crystal; space group; case; theory; remark; calculated band gap [eV]; observed
Cu2Ge2STe3; R3m, No. 160; -; DFT (PBEsol); -; 0.00; -
SrCaZnN2; I4mm; -; rev-vdW-DF2; -; 0.73; -
ZnCdGa4O8; C2/m, No. 12; shear strain of +3.6% between the [001] and [010] directions; B3LYP; -; 3.01; -
CaCdAsH; P63mc, No. 186; -; HSE06 hybrid DFT; -; 1.89; -
MgPt2; P-62m; -; r2SCAN meta-GGA; -; 0.00; -
BaAuIn2Si; I4mm, No. 107; -; HSE06 hybrid DFT; -; 0.00; -
Ag3BiS4; I-42m, No. 121; -; HSE06 hybrid DFT; doubtful; 0.24; -
full-Heusler TiCo2Ga; -; +4.5% equibiaxial strain in (001); WC; -; 0.00; -
LiIrSe2; R-3m; -; BEEF-vdW; -; 0.79; -
CoCuAl2; Fm-3m, No. 225; same cell size and shape as IrCuAl2; WC; -; 0.00; -
RbLiBr2; Immm; +1.5% uniaxial strain along [100], other dimensions held; r2SCAN meta-GGA; -; 4.85; -
SbN2Se2; C2/m, No. 12; -; HSE12s; -; 0.00; -
paramontroseite VO2; -; -; HSE06 hybrid DFT; doubtful; 1.20; VO2 (phase not stated): band gap 0.61 eV (semiconducting phase, from analysis of transport data, electrical measurements)
ordered GeS0.5Te1.5; Cm, No. 8; +1.6% equibiaxial strain in (001); DFT-LDA; doubtful: a label or description may not fit the structure that was computed; 0.00; -
MgHg2S3; Cm; -; HSE06 hybrid DFT; -; 1.53; -
Li2Be2PAs; P4mm, No. 99; -; HSE06 hybrid DFT; -; 1.68; -
ordered MoGe0.5Si1.5; Amm2, No. 38; -; WC; -; 0.00; -
Sr2AsI; R-3m, No. 166; uniaxially strained by +3% along [1-100]; HSE06 hybrid DFT; -; 2.19; -
Cr2CP2; C2/m, No. 12; same cell size and shape as V2CP2; rVV10; -; 0.00; -
NiCu; Pmma, No. 51; -; HSE12; -; 0.00; -
Sr2PtAl; R3m, No. 160; uniaxially strained by +2% along [11-20]; rev-vdW-DF2; -; 0.00; -
Nb3Ru; Fm-3m, No. 225; external pressure of 5 GPa; HSE06 hybrid DFT; -; 0.00; -
RbNaLi2Te2; P4mm, No. 99; -; TASK; -; 4.24; -
Pb3SnS4; R-3m; -; r2SCAN meta-GGA; -; 0.36; -
stannite-type Cu2HgSnTe4; -; shear strain of +1.5% between the [110] and [001] directions; r2SCAN meta-GGA; -; 0.00; -
MgCd3Hg2S6; P3m1; +1.6% uniaxial strain along [11-20], other dimensions held; PBEsol+D3; -; 0.32; -
CaMgTe2; R-3m, No. 166; -; GLLB-SC; -; 3.41; -
TiZnB; P-3m1, No. 164; -; DFT-LDA; -; 0.00; -
AgZn2GaS4; I-42m, No. 121; -; r2SCAN meta-GGA; -; 2.03; -
Li3H2At; I4/mmm; -; HISS; -; 4.25; -
Ba2GdTaO6; Fm-3m, No. 225; same cell size and shape as Ba2ScTaO6; HSE06 hybrid DFT; -; 4.74; -
Ba2SrCaBi2Br2; R3m; -; DD-r²SCANH; -; 2.94; -